- tetragonal SrAu2O4 [I4_1/a]: r2SCAN+rVV10 K_0 115 GPa
- Sc3CrN [P-1]: DFT-PBEsol K_0 82 GPa